DFT results

compound & symmetry & functional & colour CIELAB (L*) & colour CIELAB (a*) & colour CIELAB (b*) & colour CIELAB (C*) \\
\hline
Sr2CaLaS4 & P2/m, no. 10 & r2SCAN+rVV10 & 32 & -1 & -12 & 12 \\
Sr3Pd2Au2Sn4 & Immm, no. 71 & r²SCAN & 75 & -1 & 8 & 8 \\
Y3NiIr2Al3 & P-62m, no. 189 & r²SCAN & 79 & 4 & 0.00 & 4 \\
BaAl3Ge & I4mm, no. 107 & r²SCAN & 81 & 0.00 & -2 & 2 \\